NiCu2Zn (P4/mmm) was studied in GGA-PBEsol, where its E_form equals -0.13 eV/atom.

NiMgP (P-6m2) was studied in SevenNet-l3i5 (machine-learned potential), where its E_form equals -0.56 eV/atom.

AgLaF₄ (P4/mmm) was studied in DFT-LDA, where its E_form equals -3.18 eV/atom.

Within r²SCAN, Rb2NaLuF6 (I4/m) is found to have an E_form of -3.58 eV/atom.

CaSr₃S₃O (Amm2) was studied in MS-PBEl, where its E_form equals -2.23 eV/atom.

BiAu₄Sr₄Sb₃ (P-43m) was studied in SevenNet-0 (machine-learned potential), where its E_form equals -0.78 eV/atom.

Cu5ZnAl2 (Cmmm) was studied in GGA-PBEsol, where its E_form equals -0.19 eV/atom.

Within HSE, La₄PAsSb₂ (P2/m) is found to have an E_form of -1.64 eV/atom.

In₂TaTi (P4/mmm) was studied in SCAN+rVV10 (remark: doubtful: it includes the strain energy of another functional's geometry), where its E_form equals -0.11 eV/atom.

Within DFT-LDA, PtNb₂Ta₂ (Cm) (remark: doubtful: it includes the strain energy of another functional's geometry) is found to have an E_form of -0.26 eV/atom.

Within r2SCAN+D3(BJ), MgHgZn2S4 (I-42m) is found to have an E_form of -1.00 eV/atom.

Within GGA-PBEsol, RbCsH₂I₄ (I422) is found to have an E_form of -0.95 eV/atom.

Within LAK, W₄VTa₃ (P4/mmm) is found to have an E_form of -0.05 eV/atom.

Rh₂Zn₂InScO₈ (C2/m) was studied in vdW-DF2, where its E_form equals -1.88 eV/atom.

Within HSE, BaIn2 (P63/mmc) is found to have an E_form of -0.57 eV/atom.

Sn₂MoZrS₈ (C2/m) was studied in TM (remark: doubtful: it includes the strain energy of another functional's geometry), where its E_form equals -0.76 eV/atom.